{"formula": "MgSiAsP", "sg": "I2_12_12_1", "xc": "DD-RSH-CAM", "calculated direct gap Eg,dir [eV]": 2.008}
{"formula": "Ca2ZnO3", "sg": "Immm", "xc": "WC", "calculated direct gap Eg,dir [eV]": 2.938}
{"formula": "Pb2AlTaO6", "sg": "Fm-3m", "xc": "GAM", "calculated direct gap Eg,dir [eV]": 2.933}
{"formula": "PbNb2O6", "sg": "C2/m", "case": "-3% biaxial strain in the (001) plane", "xc": "DFT (PBEsol)", "calculated direct gap Eg,dir [eV]": 2.881}
{"formula": "ordered Ge0.2Si0.8C", "sg": "Imm2", "xc": "DFT-LDA", "calculated direct gap Eg,dir [eV]": 1.330}
{"formula": "SrCa2Al2As4", "sg": "C2/m", "xc": "hybrid DFT (HSE06)", "calculated direct gap Eg,dir [eV]": 1.305}
{"formula": "orthorhombic silicon disulfide", "xc": "HSE06+D3", "calculated direct gap Eg,dir [eV]": 4.499}
{"formula": "Cd5MgSTe5", "sg": "P3m1", "xc": "DFT (PBEsol)", "calculated direct gap Eg,dir [eV]": 0.461}